Calculated properties

Task: estimate the DFT-PBEsol result for orthorhombic SnGeSiCO8 in Imm2 (remark: doubtful).
Answer: harmonic average of the effective mass of holes over crystal directions 3.000 m_0

Task: estimate the DFT-PBE result for monoclinic Si2GeO6 in C2 (+3.6% biaxial strain parallel to (001)) (remark: doubtful).
Answer: harmonic average of the effective mass of holes over crystal directions 3.362 m_0

Q: What does optB88-vdW give for tetragonal ZrPbO2Se in P4/mmm (under 2.5 GPa)?
A: The harmonic average of the effective mass of holes over crystal directions is 0.168 m_0.

Task: estimate the rev-vdW-DF2 result for SnCdO2 in Cmc21 (at 1 GPa) (remark: doubtful: the gap is so narrow that the bands may be inverted).
Answer: harmonic average of the effective mass of holes over crystal directions 0.598 m_0